Calculated properties

ZrTiZn6 (space group P-6m2) by r2SCAN => 4d orbital population per Zr atom (occupied states) 4.1, normalized first moment of the occupied Zr 4d projected density of states about E_F -2.00 eV, 3d orbital population per Ti atom (occupied states) 3.4, normalized first moment of the occupied Ti 3d projected density of states about E_F -1.43 eV, 3d orbital population per Zn atom (occupied states) 9.9, normalized first moment of the occupied Zn 3d projected density of states about E_F -7.50 eV
K3CuNi2F9 (space group C2/m) by r2SCAN+U => 3p orbital population per K atom (occupied states) 6.0, DOS-weighted average of E − E_VBM over occupied K 3p states -11.13 eV, 3d orbital population per Cu atom (occupied states) 9.1, DOS-weighted average of E − E_VBM over occupied Cu 3d states -3.38 eV, 3d orbital population per Ni atom (occupied states) 8.1, DOS-weighted average of E − E_VBM over occupied Ni 3d states -2.21 eV
ScGa2MoO6 (space group C2/c) by r2SCAN+U => 3d orbital population per Sc atom (occupied states) 1.2, DOS-weighted average of E − E_VBM over occupied Sc 3d states -4.20 eV, 4s orbital population per Ga atom (occupied states) 0.5, DOS-weighted average of E − E_VBM over occupied Ga 4s states -6.97 eV, 4p orbital population per Ga atom (occupied states) 0.7, DOS-weighted average of E − E_VBM over occupied Ga 4p states -4.87 eV
Li2Ni2PtO6 (space group C2/m) by r2SCAN+U => 3d orbital population per Ni atom (occupied states) 8.1, DOS-weighted average of E − E_VBM over occupied Ni 3d states -3.76 eV, 5d orbital population per Pt atom (occupied states) 7.6, DOS-weighted average of E − E_VBM over occupied Pt 5d states -3.96 eV, 2p orbital population per O atom (occupied states) 5.0, DOS-weighted average of E − E_VBM over occupied O 2p states -3.77 eV
Pr(HPO3)(H2PO2)·2H2O (space group P2_12_12_1) by r2SCAN+rVV10 => 2p orbital population per O atom (occupied states) 5.0, DOS-weighted average of E − E_VBM over occupied O 2p states -2.52 eV
Ag5PTe6 (space group C2/m) by r2SCAN+rVV10 => 5p orbital population per Te atom (occupied states) 4.4, normalized first moment of the occupied Te 5p projected density of states about E_F -3.01 eV
UO2(SeO3) (space group P2_1/m) by r2SCAN+rVV10 => 6d orbital population per U atom (occupied states) 1.7, DOS-weighted average of E − E_VBM over occupied U 6d states -3.30 eV, 5f orbital population per U atom (occupied states) 2.6, DOS-weighted average of E − E_VBM over occupied U 5f states -1.74 eV, 4p orbital population per Se atom (occupied states) 2.0, DOS-weighted average of E − E_VBM over occupied Se 4p states -4.66 eV
Ba2MgIn2As4 (space group C2/m) by r2SCAN+rVV10 => 5p orbital population per Ba atom (occupied states) 6.0, DOS-weighted average of E − E_VBM over occupied Ba 5p states -14.04 eV, 5s orbital population per In atom (occupied states) 1.1, DOS-weighted average of E − E_VBM over occupied In 5s states -6.67 eV, 5p orbital population per In atom (occupied states) 1.8, 4s orbital population per As atom (occupied states) 1.7
BaAgAu (space group P-6m2) by r2SCAN => 5p orbital population per Ba atom (occupied states) 6.0, normalized first moment of the occupied Ba 5p projected density of states about E_F -14.17 eV, 4d orbital population per Ag atom (occupied states) 9.9, normalized first moment of the occupied Ag 4d projected density of states about E_F -4.96 eV, 5d orbital population per Au atom (occupied states) 9.8, normalized first moment of the occupied Au 5d projected density of states about E_F -4.48 eV
C8H16N2O4 (space group P2_1) by r2SCAN+rVV10 => 2p orbital population per C atom (occupied states) 2.7, DOS-weighted average of E − E_VBM over occupied C 2p states -4.65 eV, 1s orbital population per H atom (occupied states) 0.6, DOS-weighted average of E − E_VBM over occupied H 1s states -5.30 eV, 2p orbital population per O atom (occupied states) 4.7, DOS-weighted average of E − E_VBM over occupied O 2p states -2.84 eV
Cs5S3 (space group I4/m) by r2SCAN+rVV10 => 5p orbital population per Cs atom (occupied states) 5.9, DOS-weighted average of E − E_VBM over occupied Cs 5p states -8.62 eV, 3p orbital population per S atom (occupied states) 5.2, DOS-weighted average of E − E_VBM over occupied S 3p states -0.81 eV
Sr2EuV2O8 (space group R-3m) by r2SCAN => 5d orbital population per Eu atom (occupied states) 0.8, DOS-weighted average of E − E_VBM over occupied Eu 5d states -5.89 eV, 4f orbital population per Eu atom (occupied states) 6.9, DOS-weighted average of E − E_VBM over occupied Eu 4f states -0.10 eV, 3d orbital population per V atom (occupied states) 3.0, DOS-weighted average of E − E_VBM over occupied V 3d states -6.55 eV
Sc3Co2Ga7 (space group P2/m) by r2SCAN => 3d orbital population per Sc atom (occupied states) 1.8, normalized first moment of the occupied Sc 3d projected density of states about E_F -1.84 eV, 3d orbital population per Co atom (occupied states) 8.0, normalized first moment of the occupied Co 3d projected density of states about E_F -1.65 eV, 4s orbital population per Ga atom (occupied states) 1.1, normalized first moment of the occupied Ga 4s projected density of states about E_F -6.55 eV
Hf2Co2Ga (space group Immm) by r2SCAN => 5d orbital population per Hf atom (occupied states) 3.1, normalized first moment of the occupied Hf 5d projected density of states about E_F -2.47 eV, 3d orbital population per Co atom (occupied states) 7.8, normalized first moment of the occupied Co 3d projected density of states about E_F -2.33 eV, 4s orbital population per Ga atom (occupied states) 1.2, normalized first moment of the occupied Ga 4s projected density of states about E_F -7.44 eV
CsRb2AlS3 (space group C2/m) by r2SCAN+rVV10 => 5p orbital population per Cs atom (occupied states) 6.0, DOS-weighted average of E − E_VBM over occupied Cs 5p states -7.78 eV, 4p orbital population per Rb atom (occupied states) 6.0, DOS-weighted average of E − E_VBM over occupied Rb 4p states -10.40 eV, 3p orbital population per Al atom (occupied states) 1.7, 3p orbital population per S atom (occupied states) 5.1
Ca2LaRuO6 (space group P21/c) by r2SCAN => 5d orbital population per La atom (occupied states) 1.2, DOS-weighted average of E − E_VBM over occupied La 5d states -2.94 eV, 4f orbital population per La atom (occupied states) 0.3, DOS-weighted average of E − E_VBM over occupied La 4f states -1.84 eV, 4d orbital population per Ru atom (occupied states) 5.5, DOS-weighted average of E − E_VBM over occupied Ru 4d states -3.98 eV
C10H6Br4Cl2HgN2 (space group P-4b2) by r2SCAN+rVV10 => 5d orbital population per Hg atom (occupied states) 10, DOS-weighted average of E − E_VBM over occupied Hg 5d states -4.88 eV, 2p orbital population per C atom (occupied states) 2.7, DOS-weighted average of E − E_VBM over occupied C 2p states -5.23 eV, 2p orbital population per N atom (occupied states) 3.5, DOS-weighted average of E − E_VBM over occupied N 2p states -4.45 eV
C15H11N5O (space group P-1) by r2SCAN+rVV10 => 2p orbital population per N atom (occupied states) 3.1, DOS-weighted average of E − E_VBM over occupied N 2p states -4.18 eV
ZrSnO4 (space group I4_1/a) by r2SCAN => 2p orbital population per O atom (occupied states) 5.0, DOS-weighted average of E − E_VBM over occupied O 2p states -2.10 eV
K4Pa3SnO12 (space group Im-3m) by r2SCAN => 3p orbital population per K atom (occupied states) 6.0, normalized first moment of the occupied K 3p projected density of states about E_F -11.66 eV, 6d orbital population per Pa atom (occupied states) 1.7, normalized first moment of the occupied Pa 6d projected density of states about E_F -2.74 eV, 5f orbital population per Pa atom (occupied states) 1.5, normalized first moment of the occupied Pa 5f projected density of states about E_F -1.58 eV
CuAgAu2 (space group P4/mmm) by r2SCAN => 3d orbital population per Cu atom (occupied states) 9.8, normalized first moment of the occupied Cu 3d projected density of states about E_F -2.34 eV, 4d orbital population per Ag atom (occupied states) 9.9, normalized first moment of the occupied Ag 4d projected density of states about E_F -4.87 eV, 5d orbital population per Au atom (occupied states) 9.8, normalized first moment of the occupied Au 5d projected density of states about E_F -4.64 eV
Sc2Mg2Ag2AuIn (space group P-4m2) by r2SCAN => 3d orbital population per Sc atom (occupied states) 2.0, normalized first moment of the occupied Sc 3d projected density of states about E_F -1.82 eV, 4d orbital population per Ag atom (occupied states) 9.8, normalized first moment of the occupied Ag 4d projected density of states about E_F -5.25 eV, 5d orbital population per Au atom (occupied states) 9.7, normalized first moment of the occupied Au 5d projected density of states about E_F -5.02 eV
Mn5Sb4 (space group P-6m2) by r2SCAN => 3d orbital population per Mn atom (occupied states) 5.7, normalized first moment of the occupied Mn 3d projected density of states about E_F -3.09 eV, 5s orbital population per Sb atom (occupied states) 1.8, normalized first moment of the occupied Sb 5s projected density of states about E_F -9.82 eV, 5p orbital population per Sb atom (occupied states) 3.8, normalized first moment of the occupied Sb 5p projected density of states about E_F -3.42 eV
NaTl2NpCl6 (space group C2/m) by r2SCAN+U => 3p orbital population per Cl atom (occupied states) 5.5, DOS-weighted average of E − E_VBM over occupied Cl 3p states -3.19 eV